Calculations on the aqueous cleavage of the Si-N bond of Si(NH2)(OH)2-NH2 (a cluster model of silicon nitride) by HF with H3O⁺ (3 further explicit waters, etchant at 1 mol/L, its parts already together, associative path) with ωB97M-V/SMD//B3LYP-D4 (remark: this method missed its lab check; ωB97M-V's Si-N barriers are far below those from measured etch rates) yield a Gibbs energy barrier at 25 °C (largest rise from the reactants or any minimum reached first) of 48.2 kJ/mol and a log10 of the Eyring rate per bond in s⁻¹ (25 °C, 1 mol/L of preassociated etchant) of 4.3.
Calculations on the aqueous cleavage of the Zn-O bond of Zn(OH)(H2O)2-OGa(OH)2(H2O) (a cluster model of an oxide of In, Ga, Zn or Sn, such as IGZO or ITO) by F⁻ (3 further explicit waters, etchant at 1 mol/L, a path on which the metal first binds the new group) with ωB97M-V/C-PCM//B3LYP-D4 (remark: this method missed its lab check; the metal has fewer neighbors than in many solids, so may react far more easily than its film; the metal may hold too few waters; ωB97M-V's barriers on metals are below measured ones; forms with a further bridge, which can be much lower, were left out) yield a Gibbs energy barrier at 25 °C (largest rise from the reactants or any minimum reached first) of 26.7 kJ/mol and a log10 of the Eyring rate per bond in s⁻¹ (25 °C, 1 mol/L of etchant) of 8.1.
Calculations on the aqueous cleavage of the Si-O bond of Si(CH2Cl)(OH)2-OSiH3 (a cluster model of a low-k film or a silane's monolayer) by water (helped by H3PO4) (3 additional explicit water molecules, 1 M etchant, associative mechanism) with PBE0-D3(BJ)/SMD//B3LYP-D4 (remark: this method missed its lab check) yield a Gibbs energy barrier at 25 °C (largest rise from the reactants or any minimum reached first) of 85.0 kJ/mol and a log10 of the Eyring rate per bond in s⁻¹ (25 °C, 1 mol/L of etchant) of -2.1.
With LC-ωPBE-D3(BJ)/SMD//B3LYP-D4, we obtain for the cleavage of the Ge–H bond in the SiGe cluster model Ge(SiH₃)₃-H by aqueous F⁻ (3 additional explicit water molecules, 1 M etchant, direct pathway without an adduct, not the lowest path found) (remark: this method missed its lab check; ωB97M-V's barriers for Ge and SiGe are far above those from measured etch rates) a Gibbs energy barrier at 25 °C (largest rise from the reactants or any minimum reached first) of 203.5 kJ/mol.
With ωB97M-V/C-PCM//B3LYP-D4, we obtain for the aqueous cleavage of the Si-Si bond of SiH-Si at a corner of a ten-atom cage cut from silicon and capped with H, as on a (111) face (a cluster model of silicon) by HF (3 additional explicit water molecules, 1 M etchant, direct pathway without an adduct, not the lowest path found) (remark: this method missed its lab check) a Gibbs energy barrier at 25 °C (largest rise from the reactants or any minimum reached first) of 140.5 kJ/mol.
Calculations on H₃PO₄-mediated Si–N bond scission in the SiCN model cluster Si(NH₂)₃-N(CH₃)₂ in water (associative alternative to the lowest reaction path identified, at 1 M etchant with 3 more explicit waters) with LC-ωPBE-D3(BJ)/SMD//B3LYP-D4 (remark: this method missed its lab check; ωB97M-V's Si-N barriers are far below those from measured etch rates) yield a Gibbs energy barrier at 25 °C (largest rise from the reactants or any minimum reached first) of 47.8 kJ/mol.
Calculations on hydrolysis of the Ge–Si bond in the SiGe cluster model GeHF₂-SiH₃ by H2O in aqueous solution (3 additional explicit water molecules, pure water, associative mechanism) with DLPNO-CCSD(T)/CBS//B3LYP-D4 plus ωB97M-V/SMD solvation (remark: this method missed its lab check; ωB97M-V's barriers for Ge and SiGe are far above those from measured etch rates) yield a Gibbs energy barrier at 25 °C (largest rise from the reactants or any minimum reached first) of 178.1 kJ/mol and a log10 of the Eyring rate per bond in s⁻¹ (25 °C, in pure water) of -18.4.
Calculations on the aqueous cleavage of the Sc-O bond of Sc(OH)F(H2O)-OSc(OH)2(H2O) (a cluster model of Sc2O3) by HF2⁻ (3 further explicit waters, etchant at 1 mol/L, an alternative to the lowest path found, a path on which the metal first binds the new group) with PBE0-D3(BJ)/SMD//B3LYP-D4 (remark: this method missed its lab check; the metal has fewer neighbors than in many solids, so may react far more easily than its film; the metal may hold too few waters; ωB97M-V's barriers on metals are below measured ones; forms with a further bridge, which can be much lower, were left out) yield a Gibbs energy barrier at 25 °C (largest rise from the reactants or any minimum reached first) of 48.1 kJ/mol.